DFT results

## C8H4N2S2 (P21/c, No. 14), at 6 GPa
PET-OMAD-S+D3(BJ) (machine-learned potential) results
remark: without LO-TO splitting
maximum zone-center phonon frequency (no LO-TO splitting): 3119 cm⁻¹

## RbKBrI (P4/mmm), +1.6% biaxial strain in the (110) plane
LDA results
energy difference ΔE with respect to the unstrained lattice: 2.611 meV atom⁻¹
mean in-plane stress σ∥ (positive = tensile): 0.634 GPa

## Ni4Cu5Ru3 (P3m1, No. 156)
HSE06 results
net spin moment: 0.66 μB per atom

## Co4NiVS8 (R3m, No. 160), +3% biaxial strain in the (0001) plane, other dimensions held
MACE-MPA-0 (machine-learned potential) results
energy difference ΔE with respect to the unstrained lattice: 19.60 meV atom⁻¹
mean in-plane stress σ∥ (positive = tensile): 6.538 GPa

## Cu2CaGeSe4 (I-42m)
TPSSh results
computed direct band gap: 1.507 eV

## Ti2N2S (Cmc21, No. 36), -1% uniaxial strain along [001]
GW (G₀W₀@r²SCAN) results
remark: doubtful: the step to a band edge, which was taken from another method's bands, may not hold here
computed band gap: 2.67 eV

## cubic TiS2, +2% biaxial strain in the (110) plane, other dimensions held
r²SCAN-L results
energy difference ΔE with respect to the unstrained lattice: 5.204 meV atom⁻¹
mean in-plane stress σ∥ (positive = tensile): 2.415 GPa

## ordered Tl2CTe2.5Se0.5 (C2, No. 5)
PBEsol results
mean atomic volume: 28.8 Å3/atom

## Pb7S3SeTe3 (R3m, No. 160), -3% biaxial strain in the (10-10) plane
r2SCAN results
c-axis lattice parameter: 73.31 Å
D_calc: 8.104 g cm⁻³
average nearest-neighbor distance: 3.042 Å
shortest center-to-vertex distance in the S coordination polyhedron: 2.937 Å
maximum first-shell bond length around sulfur: 3.082 Å
lattice strain perpendicular to the (10-10) planes: 2.847 %

## Ba3Ag3AuIn2 (Cm, No. 8), -0.5% biaxial strain in the (100) plane
r2SCAN results
mean atomic volume: 30.1 Å3/atom

## BaCaMnO4 (I4mm, No. 107)
r²SCAN+rVV10 results
remark: doubtful
hole effective mass (harmonic mean over directions): 1.373 m_0

## CdHfN2 (P3m1)
vdW-DF-C09 results
mean atomic volume: 13.6 Å3/atom

## U2SbN2 (P-3m1, No. 164)
SevenNet-0 (machine-learned potential) results
elastic stiffness constant C44: 44.62 GPa
Poisson's ratio νH in the Hill approximation: 0.318
polycrystalline P-wave velocity: 3.765 km s⁻¹
transverse acoustic velocity vT in polycrystalline form: 1.944 km s⁻¹
Debye temperature from elastic wave velocities: 242.7 K

## AgHg2AlS4 (I-42m, No. 121)
PBEsol results
remark: doubtful
hole effective mass (harmonic mean over directions): 1.106 m_0

## Nb2TiTaC4 (P3m1, No. 156)
r2SCAN results
remark: doubtful: the cell is unstable against strain in DFT
elastic stiffness constant C11: 248.8 GPa
elastic stiffness constant C12: 326.5 GPa
elastic stiffness constant C13: 62.75 GPa
elastic stiffness constant C33: 251.6 GPa
elastic stiffness constant C44: 83.34 GPa

## CdHgZn4Se6 (P3m1)
PET-OMAD-S+D3(BJ) (machine-learned potential) results
polycrystalline shear modulus in the Voigt-Reuss-Hill approximation: 21.15 GPa
E_Hill: 56.99 GPa
elastic stiffness constant C11: 87.90 GPa
elastic stiffness constant C12: 48.85 GPa
elastic stiffness constant C13: 42.52 GPa
elastic stiffness constant C33: 118.9 GPa

## Co2PtNi (Amm2, No. 38), -3% biaxial strain in the (100) plane
SOGGA results
remark: doubtful: the average over energy may be far from the value at the Fermi level itself, and can even change the other way
N(E) within ~0.2 eV of EF: 0.997 states/eV per atom
degree of spin polarisation around EF: -66.21 %

## Cd4MnS4Se (I-4), spins alternating (110) planes
HSE06 results
computed band gap: 2.11 eV

## RuCoCuAl (P4mm), +4.5% shear strain between [001] and [110]
vdW-DF results
computed band gap: 0.00 eV

## Co6NiTa2V2 (P3m1, No. 156)
r2SCAN results
mean atomic volume: 12.3 Å3/atom

## Mo5Ge3 (I4/mcm, No. 140), +2.25% shear strain between [100] and [001]
HISS results
N(E) within ~0.4 eV of EF: 0.470 states/eV per atom

## Ca2NiCd3Ga4 (P-4m2)
r2SCAN results
D_calc: 6.010 g cm⁻³
average nearest-neighbor distance: 2.747 Å
a-axis length: 4.221 Å
c-axis lattice parameter: 11.71 Å
d_avg (Cd site to first-shell neighbours): 2.677 Å

## B5P2NSb2 (R3m, No. 160)
r2SCAN results
D_calc: 4.698 g cm⁻³
average nearest-neighbor distance: 1.915 Å
a-axis length: 3.345 Å
c-axis lattice parameter: 40.87 Å
average N-site bond length (4 nearest neighbors): 1.878 Å

## ordered Cs0.5Rb1.5PbSn (Pm, No. 6)
LDA results
mean atomic volume: 39.8 Å3/atom